| crystal | symmetry | case | theory | result |
|---|---|---|---|---|
| Zr3RuFe2 | P4/mmm | - | BEEF-vdW | density of states within about 0.4 eV of the Fermi level 0.537 states/eV per atom; spin polarisation near the Fermi level 23.68 %; largest spin moment on one atom 0.383 μB |
| Hf3SSe3Te2 | P3m1 | neutral S-site vacancy, 36-atom supercell | MS-PBEl | density of states within about 0.4 eV of the Fermi level 0.307 states/eV per atom |